Simulation summary

## monoclinic hafnium(IV) oxide, defect pair of a substitutional Sn impurity at the Hf site and a H interstitial, net magnetization 0 μB (q = -1), 1 μB (q = -2), metastable geometry for q = -2
HISS results
remark: one charge is never the lowest (negative U); the pair isn't bound at some charges; from an extrapolated curve; such barriers missed their lab check, and real ones can be far lower
Marcus electron-capture barrier, q = -1: 0.12 eV

## β-Ga2O3 (space group C2/m), C on O's site next to a vacancy of O, on the O site with 3 Ga neighbours at a mean 1.91 Å and the O site with 4 Ga neighbours at a mean 2.01 Å, net spin 0 μB at charge 0 and 1 μB at charge -1
HISS results
remark: one charge is never the lowest (negative U); one vibration describes it poorly; from an extrapolated curve; such barriers missed their lab check, and real ones can be far lower
Marcus electron-capture barrier, q = 0: 0.24 eV